First-principles data

Compound, Space group, Theory, Result
ClGaTe, "Pnma, #62", r2SCAN+rVV10, formation enthalpy -0.86 eV atom⁻¹
hexagonal HoInO3, -, DFT-r2SCAN, "phonon thermal conductivity κ_ph in the direction where it is highest, from the Boltzmann equation with r2SCAN at 300 K 12.10 W m-1 K-1; Λ_50 at 300 K (phonon BTE, r2SCAN) 134.2 nm; average lattice thermal conductivity κ_L at 300 K without isotope scattering (Boltzmann transport equation, r2SCAN) 11.24 W m-1 K-1; four-phonon contribution to the total scattering rate of heat-carrying phonons at 300 K (BTE, r2SCAN) 4 %"